First-principles data

Formula, Symmetry, System, measured, Method, Remark, Result
orthorhombic Co2PtNi3, No. 38, "V_Ni (q = 0) center (next to 4 Co, 6 Ni and 2 Pt), simulation box of 36 atoms", -, DFT-PBEsol, -, electronic DOS in a window of about ±0.4 eV centered on the Fermi energy 1.197 states/eV per atom; spin polarization near EF -64.13 %; net μ_spin per cell 34.87 μB; maximum local spin moment 1.868 μB
trigonal Pt5SSe5Te4, No. 156, "Bi_Se center (site 2 of 5), on 1 of 15 sublattice sites", -, DFT (LDA), -, electronic DOS in a window of about ±0.4 eV centered on the Fermi energy 0.326 states/eV per atom
tetragonal NbMoO5, No. 129, -, -, DFT-PBEsol, -, electronic DOS in a window of about ±0.4 eV centered on the Fermi energy 0.301 states/eV per atom
hexagonal PtAg3, No. 187, "Mg_Ag center (next to 12 Ag), 16.7% Mg substitution", -, OFR2, -, electronic DOS in a window of about ±0.4 eV centered on the Fermi energy 0.356 states/eV per atom
orthorhombic PtPd5GeSi2, No. 38, "Cd_Pd center (site 3 of 3), on 1 of 20 sublattice sites", -, r2SCAN+SOC, -, electronic DOS in a window of about ±0.4 eV centered on the Fermi energy 0.192 states/eV per atom
orthorhombic distrontium cuprate, No. 71, "Be_Cu center, on 1 of 5 sublattice sites", -, DFT-r2SCAN, "doubtful: the average over energy may be far from the value at the Fermi level itself, and can even change the other way", electronic DOS in a window of about ±0.4 eV centered on the Fermi energy 0.127 states/eV per atom
tetragonal BaZnGa2Al, No. 119, "Al_i (q = 0) center, simulation box of 25 atoms", -, HSEsol, -, electronic DOS in a window of about ±0.4 eV centered on the Fermi energy 0.237 states/eV per atom
monoclinic In3Au6BiSb2, No. 8, -, -, DFT-HSE06, -, electronic DOS in a window of about ±0.4 eV centered on the Fermi energy 0.296 states/eV per atom
cubic Ti6Rh7Al16, No. 225, -, -, DFT-HSE06, -, electronic DOS in a window of about ±0.4 eV centered on the Fermi energy 0.401 states/eV per atom
rhombohedral FeGa, No. 166, -, -, DFT-PBEsol, -, electronic DOS in a window of about ±0.4 eV centered on the Fermi energy 0.749 states/eV per atom; spin polarization near EF -30.48 %; maximum local spin moment 2.064 μB
Mg6Sn5Bi, C2/m, -, -, r2SCAN+SOC, -, electronic DOS in a window of about ±0.4 eV centered on the Fermi energy 0.384 states/eV per atom
tetragonal La2ZrPd9, No. 123, "V_Pd (q = 0) center (site 4 of 4), simulation box of 24 atoms", -, vdW-DF-cx, -, electronic DOS in a window of about ±0.4 eV centered on the Fermi energy 0.223 states/eV per atom
tetragonal MgTi2Sn, No. 123, "In_Mg center, on 1 of 8 sublattice sites", -, DFT-PBEsol, -, electronic DOS in a window of about ±0.4 eV centered on the Fermi energy 0.992 states/eV per atom
CuAu-type NiPt, -, "Ga_Pt center, on 1 of 16 sublattice sites", -, DFT-PBEsol, -, electronic DOS in a window of about ±0.4 eV centered on the Fermi energy 1.479 states/eV per atom; spin polarization near EF -30.85 %; net μ_spin per cell 13.94 μB; maximum local spin moment 0.648 μB
tetragonal La5CSe4, No. 79, "La_i (q = 0) center, simulation box of 40 atoms", -, r2SCAN+SOC, -, electronic DOS in a window of about ±0.4 eV centered on the Fermi energy 0.460 states/eV per atom
hexagonal BaFe2Al9, No. 191, "B_i (q = 0) center, simulation box of 24 atoms", -, DFT-r2SCAN, -, electronic DOS in a window of about ±0.4 eV centered on the Fermi energy 0.340 states/eV per atom
monoclinic Mn3Rh2Se8, No. 12, "Co_Rh center, on 1 of 4 sublattice sites", -, DFT-r2SCAN, not the ground state, electronic DOS in a window of about ±0.4 eV centered on the Fermi energy 0.245 states/eV per atom; spin polarization near EF 58.69 %; net μ_spin per cell 22 μB; maximum local spin moment 4.450 μB
hexagonal CaZnSi, No. 194, "Li_Zn center, on 1 of 8 sublattice sites", -, BEEF-vdW, -, electronic DOS in a window of about ±0.4 eV centered on the Fermi energy 0.245 states/eV per atom
TiWPt2Al4, Pmm2, "In substituting for Al (site 2 of 4), 1 in 16", -, r2SCAN+SOC, -, electronic DOS in a window of about ±0.4 eV centered on the Fermi energy 0.505 states/eV per atom
monoclinic Rh2Al2Ge, No. 12, -, -, DFT-r2SCAN, -, electronic DOS in a window of about ±0.4 eV centered on the Fermi energy 0.400 states/eV per atom
triclinic CoPt, No. 2, -, "CoPt (CuAuI type, P4/mmm): ordered moment = 1.6 μB (for Co, atomically ordered)", WC, -, electronic DOS in a window of about ±0.4 eV centered on the Fermi energy 1.120 states/eV per atom; spin polarization near EF -55.11 %; maximum local spin moment 1.835 μB
triclinic Zr2AlSi2, No. 2, "Ga_Al center, on 1 of 6 sublattice sites", -, DFT-r2SCAN, -, electronic DOS in a window of about ±0.4 eV centered on the Fermi energy 0.419 states/eV per atom
trigonal SnPt4Se10, No. 164, -, -, rev-vdW-DF2, -, electronic DOS in a window of about ±0.4 eV centered on the Fermi energy 0.206 states/eV per atom
V2MoIr, Fm-3m, "Zr substituting for V, 1 in 16", -, BEEF-vdW, -, electronic DOS in a window of about ±0.4 eV centered on the Fermi energy 1.203 states/eV per atom